Task: estimate the r2SCAN result for tetragonal Bi5Ir5Ta4 (I-4).
Answer: hole eff. mass (directional harmonic avg.) 0.640 m_e

Task: estimate the rVV10 result for monoclinic antimony(V) chloride (P2_1/c) (at a pressure of 4 GPa) (remark: doubtful: two programs disagree under rVV10).
Answer: hole eff. mass (directional harmonic avg.) 2.488 m_e

Task: estimate the PBEsol result for monoclinic AuGeInS2Se2 (C2) (under uniaxial strain of +1.6% in the [100] direction, other dimensions fixed) (remark: doubtful).
Answer: hole eff. mass (directional harmonic avg.) 1.028 m_e

Q: What does PBEsol give for otavite (CdCO3) (R-3c)?
A: The hole eff. mass (directional harmonic avg.) is 1.642 m_e.